DFT results

Within PBE, MnFeAs (P-62m) is found to have a formation energy of -0.18 eV per atom.
Within SevenNet-l3i5 (machine-learned potential), HfSnO4 (P21/c, No. 14) is found to have a formation energy of -2.57 eV per atom.
Within PBEsol, Sr2AlTaO6 (strontium aluminum tantalate) (P4/mcc, No. 124) is found to have a formation energy of -3.16 eV per atom.
LaCu2Sn2 (P4/nmm, No. 129) was studied in PBE+D3(BJ) (remark: doubtful: it includes the strain energy of another functional's geometry), where its formation energy equals -0.43 eV per atom.
Cr2SiTe6 (P-3m1, No. 164) was studied in rev-vdW-DF2, where its formation energy equals -0.08 eV per atom.
Mg2Cd2CaZnO6 (Cm) was studied in rSCAN (remark: doubtful: it includes the strain energy of another functional's geometry), where its formation energy equals -2.13 eV per atom.
ScBS3 (I-4m2, No. 119) was studied in PBE (remark: doubtful: it includes the strain energy of another functional's geometry), where its formation energy equals -0.96 eV per atom.
Ag2Ni3Sn2 (Cm, No. 8) was studied in MACE-MPA-0 (machine-learned potential), where its formation energy equals 0.02 eV per atom.
Within r²SCAN, BN (F-43m) (remark: doubtful: it includes the strain energy of another functional's geometry) is found to have a formation energy of -1.36 eV per atom. Experiment gives it a formation enthalpy of -1.379 eV/atom (cubic (c-BN), 298 K).
Within PBE, CsI (Fm-3m) (remark: doubtful: it includes the strain energy of another functional's geometry) is found to have a formation energy of -1.65 eV per atom. Experimentally, CsI (Pm-3m) has a formation enthalpy of -83.9 kcal/mol (298 K).
Sr2NF (strontium nitride fluoride) (R-3m, No. 166) was studied in AM05 (remark: doubtful: it includes the strain energy of another functional's geometry), where its formation energy equals -2.09 eV per atom.
WMoS2Se2 (Pm, No. 6) was studied in LDA (remark: doubtful: it includes the strain energy of another functional's geometry), where its formation energy equals -0.86 eV per atom.
Sn3GeSi4C8 (R3m, No. 160) was studied in PBEsol+D3 (remark: doubtful: it includes the strain energy of another functional's geometry), where its formation energy equals 0.36 eV per atom.
In2AlP2Sb (Imm2, No. 44) was studied in MACE-MPA-0 (machine-learned potential), where its formation energy equals -0.23 eV per atom.
Within PBE+D3(BJ), Ga2AlN3 (Imm2, No. 44) (remark: doubtful: it includes the strain energy of another functional's geometry) is found to have a formation energy of -0.78 eV per atom.
ScAuGa (P63mc) was studied in PBE, where its formation energy equals -0.73 eV per atom.